Within HSE, Sr₂Cu₂ZrSe₅ (C2/m) (ε = +3% along [010], all other strain components zero) is found to have a computed band gap of 0.80 eV.
Within optB88-vdW, SnCd₄S₃Se₂ (R3m) is found to have a hole mass (harmonic mean over directions) of 0.391 m_e.
La12Pb3Al (P4/mmm) was studied in r²SCAN+SOC, where its density of states within about 0.4 eV of the Fermi level equals 1.172 states/eV per atom.
Lu3O (P63/mcm) was studied in GGA-PBEsol, where its density of states within about 0.2 eV of the Fermi level equals 0.905 states/eV per atom, its shear modulus (Hill average) equals 48.06 GPa, its Young's modulus (Hill average) equals 119.1 GPa, its elastic constant C11 equals 134.6 GPa, its elastic constant C12 equals 53.18 GPa and its elastic constant C13 equals 39.78 GPa.
CdHg₃Zn₄Se₈ (P3m1) was studied in r²SCANh, where its computed smallest direct gap equals 0.734 eV.
Within r²SCAN, NbP₆O₁₂ (R-3) is found to have a density of states within about 0.4 eV of the Fermi level of 0.290 states/eV per atom.
TaTi (P4/nmm) ((100)-plane biaxial strain: -3%) was studied in EAM (force field), where its energy relative to the unstrained cell equals 11.97 meV/atom and its mean in-plane stress, positive in tension equals -3.431 GPa.
Mg2Ti3O8 (C2/m) was studied in r²SCAN (remark: doubtful: two programs disagree under PBEsol), where its lattice constant a equals 10.33 Å, its lattice constant c equals 4.931 Å and its β of the conventional cell equals 110.9 °.
Within mBJ, ScHfNO2 (I212121) is found to have a computed band gap of 3.53 eV.
Cd₂HgZn₂Te₅ (R3m) (R3m configuration, 30% heteroatomic pairs) was studied in Stillinger-Weber (force field), where its volume equals 31.5 Å³/atom.
SnSi3O8 (Immm) was studied in r²SCAN, where its longest distance from Si to its first shell of neighbours equals 1.966 Å.
Nb₆Cr₂Sn (Imm2) ((001) in-plane biaxial strain of +3%, no out-of-plane cell relaxation) was studied in GGA-PBEsol, where its reflectance at 589 nm equals 60.45 %, its refractive index at 589 nm equals 3.459, its extinction coefficient at 589 nm equals 3.886, its refractive index at 193 nm equals 0.976 and its extinction coefficient at 193 nm equals 2.514.
Within DFT-LDA, zirconium disulfide (P6₃mc) ((0001)-plane biaxial strain: +0.5%) (remark: doubtful: differences from other cells or methods may come from unequal k-meshes, smearings or other settings) is found to have a mean electron mass of 0.73 m_e.
zinc fluoride (I4/mmm) (cell parameters taken from FeF₂) was studied in HSE06+BSE, where its binding energy of the lowest direct exciton equals 0.921 eV and its refractive index at 589 nm with excitons equals 1.634. Experiment gives unstrained ZnF2 (rutile, P42/mnm) a refractive index of 1.497 (single crystal).
NiCu (Pm-3m) was studied in GGA-PBEsol, where its volume equals 10.8 Å³/atom.
Within SevenNet-0 (machine-learned potential), Ag₃HfF₇ (Cm) (uniaxial strain ε = +2.4% along [100]) is found to have an energy relative to the unstrained cell of 0.516 meV/atom and a uniaxial stress, positive in tension of 0.278 GPa.